With DFT (PBE), we obtain for BaSrHf2O6 [Fm-3m] an E_rel (reference: P4/mmm ordering, 33% unlike pairs) of 3.065 meV/atom.